SevenNet-l3i5 (machine-learned potential) predicts that the (100) surface of CrIr (Cmmm) (8.6 Å film) has a surface energy per unit area of 3.12 J m⁻².